Simulation summary

rev-vdW-DF2 predicts that SiCl/Pt(111) (slab cell with a surface area of 1.29 nm²) has a WF at 0.8 per nm² of 5.75 eV, an adsorbate Bader charge, averaged over the adlayer, at 0.8 adsorbates/nm² of 1.33 e, a WF at 3.1 per nm² of 5.33 eV, an adsorbate Bader charge, averaged over the adlayer, at 3.1 adsorbates/nm² of 1.31 e, a WF at 6.2 per nm² of 5.33 eV and an adsorbate Bader charge, averaged over the adlayer, at 6.2 adsorbates/nm² of 1.26 e.
r2SCAN+rVV10 predicts that a pseudomorphic Fe film on Pt(100) (3-ML overlayer) (remark: the program warned about an electronic state) has a workfunction of 3.92 eV, a nearest-neighbour distance between first-layer atoms and substrate Pt atoms of 2.59 Å, a net atomic charge from Bader analysis, per first-layer atom of 0.44 e, an absolute Hirshfeld spin moment per atom of the top layer of 3.22 μ_B and a surface-layer d-band centre with respect to the Fermi level of -1.56 eV.
rev-vdW-DF2 predicts that OH-covered Ni/Si-terminated NiSi(111) (slab cell with a surface area of 1.16 nm²) (remark: the surface itself rearranges; lies above a mixture of thinner and denser layers in rev-vdW-DF2; may be far too high, as forms that rebuild the surface were set aside) has a WF at 13.0 per nm² of 4.71 eV and an adsorbate Bader charge, averaged over the adlayer, at 13.0 adsorbates/nm² of -0.79 e.
rev-vdW-DF2 gives a layer of CH adsorbed on the nitrogen-terminated (10-11) face of epsilon-TaN (slab cell with a surface area of 1.12 nm²) (remark: the surface itself rearranges) a WF at 11.6 per nm² of 3.90 eV and an adsorbate Bader charge, averaged over the adlayer, at 11.6 adsorbates/nm² of -0.35 e.
rev-vdW-DF2//r2SCAN+rVV10 gives N-covered Mo(100) at a coverage of 15.2 N atoms/nm², starting from the clean surface (0.79 nm² slab cell) (remark: a rebuilt layer, which a real surface needn't reach; r2SCAN+rVV10 missed its lab check on level shifts; r2SCAN+rVV10's magnetism here may be an artefact) a surface work function of 4.30 eV and a modification-induced work function change, ΔΦ of -0.06 eV.
r2SCAN+rVV10 gives Br-covered Al(110) at a coverage of 4.4 Br atoms/nm², starting from the clean surface (0.90 nm² slab cell) (remark: this method missed its lab check on level shifts) a surface work function of 5.00 eV and a modification-induced work function change, ΔΦ of 0.82 eV.
r2SCAN+rVV10 gives an inhibitor layer of benzenethiol (bound by PhSH → C6H5S* + ½ H2) on bare Cu(111) (1.48 nm² cell, 0.7 molecules per nm²) a work function (WF) of 4.39 eV.
PBEsol on rescaled r2SCAN geometries predicts that a substrate-free layer, 0.71 nm thick, parallel to the (100) plane of cubic CoSi2 (cobalt disilicide) [Fm-3m] (5 atomic planes, Si termination on each side, ordered H adsorption on the top surface at 7.1 atoms nm⁻²) (remark: this method missed its lab check on elements' work functions) has an average work function of the top and bottom surfaces of 4.73 eV.
r2SCAN+rVV10 predicts that a pseudomorphic Au film on Ru(0001) (1 ML) has a workfunction of 5.11 eV, a nearest-neighbour distance between first-layer atoms and substrate Ru atoms of 2.90 Å, a net atomic charge from Bader analysis, per first-layer atom of -0.12 e, an absolute Hirshfeld spin moment per atom of the top layer of 0.00 μ_B and a surface-layer d-band centre with respect to the Fermi level of -4.22 eV.
r2SCAN+rVV10 gives a pseudomorphic Ni film on W(110) (2-ML overlayer) a workfunction of 4.25 eV, a nearest-neighbour distance between first-layer atoms and substrate W atoms of 2.48 Å, a net atomic charge from Bader analysis, per first-layer atom of -0.27 e, an absolute Hirshfeld spin moment per atom of the top layer of 1.05 μ_B and a surface-layer d-band centre with respect to the Fermi level of -1.86 eV.
PBEsol on rescaled r2SCAN geometries gives a free-standing 3.11 nm thick (111) film of NiSi2 [Fm-3m] (30 atomic layers, both faces Si-terminated and cut 0.78 Å above the next Ni layer) (remark: this method missed its lab check on elements' work functions) a WF of 4.59 eV.
RPBE on rescaled r2SCAN geometries gives a free-standing 0.43 nm thick (0001) film of WC [P-6m2] (3 atomic layers, both faces W-terminated) (remark: this method missed its lab check on elements' work functions) a WF of 4.74 eV.